Pd₄Pt₂Ge₃ (space group Amm2, No. 38)
functional: DFT (LDA)
remark: doubtful: the cell and its end members may not have kept one structure
energy of mixing from Pt2Ge and Pd2Ge in the P-62m structure: -27.98 meV/atom

Pd5PtGe3 (space group Amm2)
functional: r2SCAN+rVV10
remark: doubtful: it includes the strain energy of another functional's geometry
energy of mixing from Pt2Ge and Pd2Ge in the P-62m structure: -21.40 meV/atom